Computed values

crystal & system & functional & distance from the barium centre to a ligand hydrogen atom [Å] & ∠H–Ba–H [°] \\
\hline
gaseous BaH2⁻ & doublet, anion of: barium dihydride & ωB97X-D3(BJ) & 2.376 & 113 \\